Calculated properties

We ran DFT (r2SCAN) on Al substituting for Cu at the (211) twin boundary in θ-CuAl2 (substituting on the most compressed Cu site, one antisite atom per 0.74 nm²) (remark: not checked against measurements) and found that its segregation energy from a substitutional site in bulk CuAl2 (negative if bound) is 0.08 eV.